Simulation summary

| Compound | Space group | Case | Method | Ionization potential [eV] |
|---|---|---|---|---|
| Rb2PdSe2(100) surface | Immm, orthorhombic | 7.6 Å slab | TASK | 2.49 |